Simulation summary

[PBEsol] rhombohedral V2In2N (R-3m): E_f = -0.54 eV atom⁻¹
[LDA] In2At3 (I41/amd) (remark: doubtful: the k-mesh, or the interpolation on it, may be too coarse): mean density of states in a window of roughly ±0.2 eV centred on EF = 0.207 states/eV per atom
[SevenNet-l3i5 (machine-learned potential)] marcasite OsN2: wavenumber of the lowest-lying optical phonon at the Brillouin zone centre (negative if imaginary) = 95.30 cm-1
[rev-vdW-DF2] tetragonal ScAgTe2 (P-4m2): energy difference ΔE with respect to the P-3m1 phase = 66.60 meV/atom
[GFN1-xTB (tight binding)] trigonal Ti5TaN6 (P-3m1): mean atomic volume = 8.7 Å^3/atom
[PBEsol+DMFT] orthorhombic WCo2 (Immm): largest local d moment surviving at long times in the paramagnet = 0.308 μB, maximum instantaneous local moment of a d shell = 1.476 μB, ratio of the quasiparticle effective mass to the band mass = 1.524
[B3LYP] orthorhombic Al4NP2As (Pmm2): calculated minimum direct band gap = 2.149 eV
[CAM-B3LYP] monoclinic NaHS (P21/m): calculated electronic band gap = 7.26 eV
[PBEsol] tetragonal GaAl4P5 (I-4), (001) plane strained biaxially by +1.6%: strain-induced change in total energy = 3.989 meV/atom, average in-plane stress (tensile positive) = 1.955 GPa
[AM05] tetragonal HfTiAl6 (P4/mmm): mean atomic volume = 16.0 Å^3/atom
[MACE-MPA-0 (machine-learned potential)] monoclinic Y4N2O3 (C2/m): mean atomic volume = 16.0 Å^3/atom
[PBEsol] BaPtInSn2 (Imm2), +1.6% biaxial strain in the (001) plane, other dimensions held: wavenumber of the lowest-lying optical phonon at the Brillouin zone centre (negative if imaginary) = 46.54 cm-1